Simulation summary

Task: estimate the r2SCAN ΔSCF on r2SCAN+rVV10 geometries result for an I atom (bonded to Hf; one of 4 alike) of intact adsorbed HfI4 on a-SiO2 terminated by OSi(CH3)3 (2.1 nm⁻²) and OH (2.1 nm⁻²) (coverage 0.69 per nm²) (remark: not checked against measurements; one small patch, and a learned potential made the glass; the surface is metastable, as it has a lower form).
Answer: core-level I 3d5/2 binding-energy shift (relative to I bonded to Hf in gaseous HfI4) -2.50 eV, initial-state part of the I 3d5/2 shift (relative to I bonded to Hf in gaseous HfI4) -1.75 eV and final-state (screening) part of the I 3d5/2 shift (relative to I bonded to Hf in gaseous HfI4) -0.75 eV